Calculated properties

Formula & Space group & Theory & ΔHf [eV atom⁻¹] \\
\hline
Y2CoReCSi2 & Cm & DFT-r2SCAN & -0.7 \\
Co2WGe2 & I4/mmm & DFT-HSE06 & 0.5 \\